Calculated properties

formula	symmetry	case	method	remark	result
α-quartz GeO2	P3121	W interstitial	DFT (r2SCAN)	the guest may have taken a host atom's site; this charge state isn't settled	closest tungsten–oxygen distance, charge state +6 1.76 Å
yttrium aluminum garnet (Y3Al5O12)	-	W interstitial	DFT (r2SCAN)	-	closest tungsten–oxygen distance, charge state +6 1.79 Å; closest tungsten–oxygen distance, charge state +5 1.85 Å; closest tungsten–oxygen distance, charge state +4 1.90 Å; closest tungsten–oxygen distance, charge state +1 2.09 Å; closest tungsten–oxygen distance, charge state 0 2.15 Å